Simulation summary

cleavage of one I atom from adsorbed HfNI to form HfN* and I* on the Hf/N termination of HfN(100) by rev-vdW-DF2 (remark: the saddle has no imaginary mode on a rigid slab; the program warned about an electronic state; the saddle is mainly another motion than the bond's breaking) => TS Hf···I distance (bond cleavage) 5.57 Å, net Bader charge of the adsorbate at the transition state -1.04 e, ΔE_ZPE‡ for the forward reaction -0.01 eV